Compound & Symmetry & Method & Result \\
\hline
monoclinic ScMoO$_{4}$ & P2/c, #13 & HSE06, on the structure from r2SCAN & optical permittivity ε$_{opt}$ 5.37 \\
tetragonal AgIn$_{2}$AsS$_{2}$ & I$\bar{4}$m2, #119 & HSEsol & optical permittivity ε$_{opt}$ 7.73; lowest optical phonon frequency at Γ 43 1/cm; maximum zone-center phonon frequency with LO-TO splitting 311 1/cm \\
monoclinic Bi$_{3}$SbTe$_{6}$ & P2$_{1}$/m, #11 & r²SCAN & optical permittivity ε$_{opt}$ 20.84 \\
KMn6O12 & I4/m & HSE06, on the structure from r2SCAN+U & optical permittivity ε$_{opt}$ 6.08 \\